[a mean-field microkinetic model on rev-vdW-DF2 (worse than guessing on published processes)] thermal ALD of HfSi on Si-terminated HfSi(210) (axes b < c < a) from Hf(CH3O)(MeCp)2(CH3), then Si3H8, doses: 10 Pa for 2 s then 100 Pa for 10 s, with 5 s purges (remark: this model missed its lab check; the model has no sink for the precursor's carbon, so any that stays limits growth; no growth of HfSi, with solid C favoured; that may be false, as this functional puts deposition too far uphill): net GPC (Hf, 100 °C) = 0.00 atoms/nm², net GPC (Si, 100 °C) = 0.00 atoms/nm²
[a mean-field microkinetic model on RPBE//rev-vdW-DF2 (worse than guessing on published processes)] thermal ALD of HfN on Hf/N-terminated HfN(100) from Hf(N(CH3)2)4, then NH3, then H2, doses: 10 Pa for 2 s then 100 Pa for 10 s then 100 Pa for 10 s, with 5 s purges (remark: this model missed its lab check; the model lacks some of a nitride's states, so a lack of growth may be false; growth from the precursor alone may be false; the model has no sink for the precursor's carbon, so any that stays limits growth; no growth of HfN; that may be false, as this functional puts deposition too far uphill): net GPC (Hf, 400 °C) = 0.00 atoms/nm², net GPC (N, 400 °C) = 0.00 atoms/nm²